DFT results

* NbMo3S8 (Imm2): GFN1-xTB (tight binding) density of states within about 0.4 eV of the Fermi level 0.329 states/eV per atom
* rhombohedral Cu2NiTi3S8 (No. 166), Cd-for-Cu substitution, on 1 of 4 sublattice sites: PBEsol density of states within about 0.4 eV of the Fermi level 0.482 states/eV per atom, spin polarisation near the Fermi level 1.52 %, net spin moment of the cell 1.591 μB, largest spin moment on one atom 0.547 μB
* orthorhombic ThNi2B2C (No. 69): AM05 density of states within about 0.4 eV of the Fermi level 0.519 states/eV per atom
* rhombohedral Hf2Zr2NbN5 (No. 160): AM05 density of states within about 0.4 eV of the Fermi level 0.339 states/eV per atom